Calculated properties

[DFT (PBE)] tetragonal K2SnCl6 [P4/mnc], under uniaxial strain of +3% in the [001] direction (remark: doubtful): directionally averaged hole effective mass (harmonic mean) = 1.987 m₀
[DFT (PBE)] alpha-HScO2: directionally averaged hole effective mass (harmonic mean) = 2.079 m₀
[PBE+D3(BJ)] AlB3N4 [Imm2], at 6 GPa (remark: doubtful): directionally averaged hole effective mass (harmonic mean) = 1.172 m₀
[RPBE] LaScHf2O7 [C2]: directionally averaged hole effective mass (harmonic mean) = 1.671 m₀
[GLLB-SC] InGa5Al2N8 [I-4m2], +1% biaxial strain in the (001) plane, other dimensions held: directionally averaged hole effective mass (harmonic mean) = 0.486 m₀
[DFT-LDA] Cd2 F6 Hg1 [P-3m1], -1.5% isotropic strain within the (0001) plane: directionally averaged hole effective mass (harmonic mean) = 2.853 m₀
[r2SCAN meta-GGA] Br1 Cl4 Li5 [I4/mmm]: directionally averaged hole effective mass (harmonic mean) = 1.029 m₀
[DFT (PBE)] Bi2Sb2SeS2Te3, sheet: directionally averaged hole effective mass (harmonic mean) = 0.295 m₀